Formula  Functional  Shortest bond from adsorbate Ti to surface Si [Å]  Shortest bond from adsorbate Ti to surface Ti [Å]  Shortest bond from adsorbate N to surface Ti [Å]  Shortest bond from adsorbate C to surface Ti [Å]  Shortest bond from adsorbate H to surface Ti [Å]  Longest Ti-N bond length within the adsorbate [Å]
Ti(N(CH3)2)2Cp adsorbed on Si/Ti-terminated C54-TiSi2(131) (axes a < b < c)  rev-vdW-DF2  2.68  3.19  2.08  2.48  2.14  2.30